Within a search for surface states (r2SCAN), Zn2VN3 [Cmc21] is found to have a calculated energy depth to which empty surface states extend into the bandgap of 0.00 eV, a calculated extent of occupied surface states into the band gap of 0.05 eV and a calculated combined extension of occupied and unoccupied surface states into the gap of 0.05 eV.
Within a search for surface states (r2SCAN), O6Sc3Y [P21/m, monoclinic] is found to have a calculated energy depth to which empty surface states extend into the bandgap of 0.04 eV, a calculated extent of occupied surface states into the band gap of 0.34 eV and a calculated combined extension of occupied and unoccupied surface states into the gap of 0.38 eV.
cubic BAs [F-43m] was studied in a search for surface states (r2SCAN), where its calculated energy depth to which empty surface states extend into the bandgap equals 0.90 eV, its calculated extent of occupied surface states into the band gap equals 0.00 eV and its calculated combined extension of occupied and unoccupied surface states into the gap equals 0.90 eV.
Within a search for surface states (r2SCAN+rVV10), AsInTeZn [R3m, rhombohedral] is found to have a calculated energy depth to which empty surface states extend into the bandgap of 0.00 eV, a calculated extent of occupied surface states into the band gap of 0.06 eV and a calculated combined extension of occupied and unoccupied surface states into the gap of 0.06 eV.